Formula  Symmetry  System  Theory  Remark  Result
In3Al2PSb4  R3m  +1% biaxial strain in the (0001) plane  GAM  -  volume per atom 33 Å³ per atom
CaPdTe  P-6m2  on the lattice of SrPdTe  HSE  -  electronic DOS in a window of about ±0.2 eV centered on the Fermi energy 0.143 states/eV per atom
TiWPtAl3  Amm2  -1% uniaxial strain along [010]  HISS  -  calculated band gap 0.0 eV
tetragonal CoCu5  P4/mmm, tetragonal  -  r2SCAN+rVV10  -  electronic DOS in a window of about ±0.2 eV centered on the Fermi energy 0.408 states/eV per atom; spin polarisation near the Fermi level -30.61 %; maximum local spin moment 1.908 Bohr magnetons
rhombohedral Rb3AuSeS  R3c, rhombohedral  -  PET-OMAD-S (machine-learned potential)  without LO-TO splitting  highest Γ-point phonon frequency 333 cm^-1
orthorhombic Lu4CS2  Cmmm, orthorhombic  -  SevenNet-l3i5 (machine-learned potential)  -  incompressibility 59 GPa
Ca2CoNi2  C2/m  -  PET-OMat-S (machine-learned potential)  not the ground state  G_VRH 31.82 GPa; E_VRH 81.64 GPa; frequency of the highest optical mode at Γ in the computed cell 254.0 cm^-1; Poisson's ratio ν_H in the Hill approximation 0.283; polycrystalline longitudinal sound velocity 4.747 km/s; transverse acoustic velocity v_T in polycrystalline form 2.612 km/s
TlVF6  R-3m  on the lattice of TlTaF6  HSE  without LO-TO splitting  highest Γ-point phonon frequency 681 cm^-1
trigonal TiNbP2  P-3m1, trigonal  at the lattice parameters of TiWP2  MACE-MPA-0 (machine-learned potential)  -  lowest optical-branch frequency at the BZ center (negative for an imaginary mode) 216.7 cm^-1
tetragonal WNi3MgZn  I4/mmm, tetragonal  -  optB88-vdW  -  ΔH_f -0.2 eV per atom
YNiAl  P-62m  -  HSE  doubtful: it includes the strain energy of another functional's geometry  ΔH_f -0.6 eV per atom
triclinic Cs2Au2HfSe3S  P1, triclinic  at the lattice parameters of Cs2Ag2HfSe3S  mBJ  -  calculated direct band gap 2.090 eV
spinel CdIn2O4  Fd-3m, cubic  [001] axis strained uniaxially by +1%  PBE0  -  calculated direct band gap 3.307 eV; strain energy per atom 0.415 meV atom⁻¹; uniaxial stress (tension positive) 0.977 GPa
trigonal TaZr3Ti2N6  P-3m1, trigonal  -  vdW-DF-cx  -  electronic DOS in a window of about ±0.4 eV centered on the Fermi energy 0.386 states/eV per atom
cubic TaCu2In  Fm-3m, cubic  -  LDA  -  electronic DOS in a window of about ±0.2 eV centered on the Fermi energy 0.511 states/eV per atom; mean carrier speed at the Fermi energy 3.454 10⁵ m/s
cubic Cs2SrCaI6  Fm-3m, cubic  -  HSE  without LO-TO splitting  highest Γ-point phonon frequency 176 cm^-1
ScIn2AlN4  Amm2  at 15 GPa  GGA-PBEsol  -  volume per atom 13 Å³ per atom
hexagonal SiSn  P-6m2, hexagonal  at a pressure of 3 GPa  B1WC  -  calculated band gap 0.9 eV
cubic La2AuGe  Fm-3m, cubic  at the lattice parameters of La2ZnGe  AM05  -  electronic DOS in a window of about ±0.2 eV centered on the Fermi energy 1.088 states/eV per atom; mean carrier speed at the Fermi energy 2.631 10⁵ m/s
trigonal LaCu2P2  P-3m1, trigonal  -  r²SCAN  -  lattice constant a 3.976 Å; unit-cell parameter c 6.727 Å; calculated density 5.913 g/cc; mean nearest-neighbor separation 2.469 Å
HgCd2Te3  Pmn21  on the lattice of PbCd2Te3  HSE  -  mean nearest-neighbor separation 2.794 Å; mean distance between the mercury site and the 4 closest atoms 3.055 Å
rhombohedral YGaH6  R-3m, rhombohedral  -1% (0001) biaxial strain  HISS  -  electronic DOS in a window of about ±0.2 eV centered on the Fermi energy 0.033 states/eV per atom; strain energy per atom 1.003 meV atom⁻¹; mean biaxial stress (tension positive) -1.943 GPa
orthorhombic BaMg2O3  Immm, orthorhombic  -  GGA-PBEsol  -  calculated direct band gap 3.311 eV
cubic Mg2PtZn  Fm-3m, cubic  -  WC  -  volume per atom 16 Å³ per atom